First-principles data

tetragonal ordered GaSb0.75As0.25(102) (space group I-42m) by r2SCAN meta-GGA -> valence band maximum below the vacuum level 4.81 eV